Compound, Symmetry, Theory, Remark, "Energy of mixing ΔE_mix (reference states: Mn5B2Ga and Mn5B2Ge, both in space group I4/mcm) [meV atom⁻¹]"
Mn10B4GaGe, I422, SCAN+rVV10, doubtful: it includes the strain energy of another functional's geometry, -0.960